First-principles data

compound, system, method, remark, result
gas-phase ion-pair formation e⁻ + NiPr2 → NiPr⁺ (rearranged) + iPr⁻ + e⁻, parent molecule: diisopropylaminyl radical, r2SCAN-D4//ωB97X-D3(BJ), not checked against measurements, thermochemical threshold energy at 0 K 9.58 eV
"SiBr4 adsorbed on fluorinated α-Al2O3(0001), with 15.3 bridging F per nm²", "coverage 0.73 per nm², intact", HSE06-D3//r2SCAN+rVV10, not checked against measurements, adsorption energy (negative if bound) -0.56 eV
amorphous InGaZnO4, "O atom (bonded to 1 In and 2 Ga; 3.39 Å from the defect) at interstitial H (charge -1; as H on metal; nearest metals In at 1.7 Å, Ga at 1.9 Å, Ga at 2.9 Å, In at 3.4 Å and In at 3.5 Å)", HSE06 on r2SCAN geometries, such values missed their lab check; a learned potential made the glass; usually not the lowest form at this charge, quadrupole coupling C_Q of ¹⁷O 5.77 MHz
H interstitial in amorphous In-Ga-Zn-O (In:Ga:Zn = 1:4:1), "174-atom cell, configuration 7", r²SCAN, a learned potential made the glass; not checked against measurements, "mean energy over all O sites, relative to the most stable form found (charge +1) 0.86 eV; standard deviation of the energy over all O sites (charge +1) 0.35 eV"